Simulation summary

We ran TPSS on ordered PtS<sub>1.5</sub>Se<sub>0.5</sub> (space group Pm) (remark: doubtful: it includes the strain energy of another functional's geometry) and found that its heat of formation is -0.28 eV atom⁻¹. Experimentally, OTi (phase not stated) has a formation enthalpy of -542.9 kJ/mol, or -2.813 eV/atom (298 K). We ran r2SCAN on OTi (space group P-6m2) and found that its heat of formation is -2.73 eV atom⁻¹. We ran PBEsol on Cu<sub>2</sub>GaS<sub>4</sub>Sc (space group I-4) and found that its heat of formation is -0.89 eV atom⁻¹. When AgK<sub>3</sub>Te (space group P6<sub>3</sub>/m) is calculated with r2SCAN, the heat of formation is -0.67 eV atom⁻¹.